Simulation summary

Formula  System  Method  Remark  d(Cl–Ga) of the new bond in the product [Å]  d(S–O) of the new bond in the product [Å]
bare beta-Ga2O3(010)  ligand transfer O* + SOCl2 → O-SOCl* + Cl*, which hands Cl to a top Ga atom (originally bonded to 3 O), 1.37 nm² cell  r²SCAN+rVV10  the surface is metastable, as it has a lower form  2.35  1.54